Computed values

DFT (PBEsol) gives Sr2Ag6Al3Ga [P-6m2, No. 187] a formation energy of -0.3 eV/atom.
DFT (PBEsol) predicts that CsGaCdBr6 [P312, No. 149] has a formation energy of -1.2 eV/atom.
SevenNet-l3i5+D3(BJ) (machine-learned potential) gives RbScZnBr6 [P312, No. 149] a formation energy of -1.7 eV/atom.
LAK predicts that Zr2TiN [Immm, No. 71] (remark: doubtful: it includes the strain energy of another functional's geometry) has a formation energy of -1.0 eV/atom.
BEEF-vdW gives In6N2P3As [P3m1, No. 156] a formation energy of 0.1 eV/atom.
r2SCAN meta-GGA predicts that BaPt2Ga2 [I4/mmm, No. 139] has a formation energy of -0.8 eV/atom.
HSE06 hybrid DFT gives Ga2AlPAs2 [I-4m2, No. 119] (remark: doubtful: it includes the strain energy of another functional's geometry) a formation energy of -0.5 eV/atom.
LAK predicts that Ba3Mg2Cu2As4 [P-3m1, No. 164] (remark: doubtful: it includes the strain energy of another functional's geometry) has a formation energy of -0.9 eV/atom.
PET-MAD-S 1.6+D3(BJ) (machine-learned potential) gives YGaF6 [Fm-3m, No. 225] a formation energy of -3.7 eV/atom.
DFT-LDA gives CaZnSi [P4/nmm, No. 129] a formation energy of -0.5 eV/atom.
optB86b-vdW gives Ag2Al2Se3Te [C2, No. 5] (remark: doubtful: it includes the strain energy of another functional's geometry) a formation energy of -0.5 eV/atom.
DFT-LDA gives ScRhAg2 [I4/mmm] a formation energy of -0.5 eV/atom.
BLYP predicts that RuPt4 [I4/m] (remark: doubtful: it includes the strain energy of another functional's geometry) has a formation energy of 0.1 eV/atom.
DFT (PBEsol) gives Cs2CdSnBr6 [Fm-3m, No. 225] a formation energy of -1.4 eV/atom.
r2SCAN+rVV10 gives SrAuAs [P6_3/mmc, No. 194] a formation energy of -1.1 eV/atom.
r2SCAN+D4 predicts that AgMg3Zn2 [Amm2] (remark: doubtful: it includes the strain energy of another functional's geometry) has a formation energy of -0.1 eV/atom.
optB86b-vdW predicts that MgHg6Se6Te [R3m] (remark: doubtful: it includes the strain energy of another functional's geometry) has a formation energy of -0.2 eV/atom.
r2SCAN meta-GGA gives Ga2AlAs3 [C222, No. 21] a formation energy of -0.5 eV/atom.
MACE-MPA-0 (machine-learned potential) predicts that AuInSb [R-3m, No. 166] has a formation energy of -0.1 eV/atom.
PET-OMat-S (machine-learned potential) gives Ca2Al3GaTe8 [Pm, No. 6] a formation energy of -0.8 eV/atom.
HSE06 hybrid DFT predicts that LaYRuPd [F-43m] (remark: doubtful: it includes the strain energy of another functional's geometry) has a formation energy of -0.6 eV/atom.
SCAN gives Sc2In3Ga3N8 [P3m1] (remark: doubtful: it includes the strain energy of another functional's geometry) a formation energy of -0.7 eV/atom.
r2SCAN meta-GGA gives Hg2Zn5S4Se3 [R3m] a formation energy of -0.7 eV/atom.
DFT (PBEsol) gives TiPd2In [Fm-3m, No. 225] a formation energy of -0.6 eV/atom.